Computed values

compound	symmetry	case	method	remark	result
trigonal Mo3CrN4	No. 164	-	GGA-PBEsol	-	N(E) within ~0.4 eV of EF 0.572 states/eV per atom
trigonal TaTi3Se8	No. 164	biaxially strained by +2.4% in the (0001) plane	GFN1-xTB (tight binding)	doubtful: it relaxed to a cell whose proportions differ from the given one's by over 8%	N(E) within ~0.4 eV of EF 0.953 states/eV per atom; total energy per atom referenced to zero strain 8.219 meV/atom; mean in-plane stress (negative in compression) 2.413 GPa